First-principles data

With r2SCAN+rVV10 on rescaled rev-vdW-DF2 geometries, we obtain for B in place of one Si atom in the top plane of the Mo/Si-terminated tetragonal MoSi2(110) surface (structural relaxation displaces boron from the site) (remark: the same calculation in rev-vdW-DF2 missed its lab check on pure metals) a substitution energy E_sub with BH3 gas minus 3/2 H2 as the B reservoir and solid Si as the Si reservoir of 0.21 eV and an energy of segregation from the corresponding site 4.5 Å deep to this site (negative if favorable) of -0.56 eV. With CCSD(T)//ωB97X-D3(BJ), we obtain for the gas-phase dissociation benzotriazole → C6H4N3 (SMILES c1ccc2c(c1)[N]N=N2) + H (remark: not checked against measurements) a ΔE_diss(0 K) of 4.42 eV.